{"formula": "rutile TiO2", "case": "(110) film at +0.5% biaxial strain, space group Ima2, the ideal rutile cell's axes a ≤ b", "xc": "PBEsol", "remark": "the same calculation in PBEsol on the r2SCAN+rVV10 structure missed its lab check", "optical permittivity along a": 7.22, "optical permittivity along b": 7.22, "optical permittivity along c": 8.75}